At the r2SCAN+rVV10 level, one triplet O2 molecule in amorphous SiO2 network (remark: a learned potential made the glass; the search can miss sites where the gas takes an electron or reacts) shows an E_sol (most stable site, vs. free gas, < 0 if bound, median of 5 cells) of -0.30 eV and a median solution energy over 5 cells with zero-point correction (most favourable site in each, relative to the free gas, negative if bound) of -0.28 eV.
At the r2SCAN+rVV10 level, one CH4 molecule in phosphorus-doped oxide (PSG) with 1 P per 8 Si (Si32P4O74 cell) (remark: not checked against measurements; the glass is a bond-switching model) shows an E_sol (most stable site, vs. free gas, < 0 if bound, median of 5 cells) of -0.32 eV and a median solution energy over 5 cells with zero-point correction (most favourable site in each, relative to the free gas, negative if bound) of -0.26 eV.
At the r2SCAN on r2SCAN+rVV10 geometries level, one NO molecule in Si27C18O45H54 model of organosilicate glass (SiCOH) with a methyl-to-silicon ratio of 2:3 (remark: not checked against measurements; the glass is a bond-switching model; the search can miss sites where the gas takes an electron or reacts; in some cells a structure isn't fully relaxed) shows an E_sol (most stable site, vs. free gas, < 0 if bound, median of 5 cells) of -0.09 eV.